Computed values

Task: estimate the r2SCAN+rVV10 result for FrNpSe2 (space group P63/mmc).
Answer: in-plane (ab) hole effective mass 1.1 m_e